antiferrodistortive strontium titanium trioxide, Ti-site Pd, charge 0, atom: Sr with 12 O at 2.66 to 2.87 Å and 1 Pd at 3.36 Å, 3.4 Å from the defect by PBEsol ΔSCF on r2SCAN geometries (remark: such values missed their lab check, which had only other elements) -> E$_{B}$(Sr 3d) − E$_{B}$(Sr 3d, perfect crystal) 0.06 eV
monoclinic HfO2 in P21/c, Sr on Hf's site next to Ti on Hf's site, charge -2, atom: Sr with 7 O at 2.28 to 2.50 Å, part of the defect by r2SCAN ΔSCF (remark: such values missed their lab check, which had only other elements) -> Sr 3d core-level shift with respect to Sr_Hf in the -2 charge state 0.33 eV, initial-state term of ΔE$_{B}$(Sr 3d) (reference: Sr on the Hf site, defect charge -2) 0.33 eV, final-state component of the Sr 3d CLS (vs. Sr_Hf with q = -2) 0.00 eV
rhombohedral perovskite lanthanum aluminium oxide, Sr–Mg defect pair (Sr$_\text{La}$–Mg$_\text{Al}$), charge 0, atom: Sr with 12 O at 2.58 to 2.89 Å and 2 Al at 3.24 to 3.25 Å, part of the defect by r2SCAN ΔSCF (remark: such values missed their lab check, which had only other elements) -> Sr 3d core-level shift with respect to Sr_La in the -1 charge state 0.42 eV, initial-state term of ΔE$_{B}$(Sr 3d) (reference: Sr on the La site, defect charge -1) 0.41 eV, final-state component of the Sr 3d CLS (vs. Sr_La with q = -1) 0.01 eV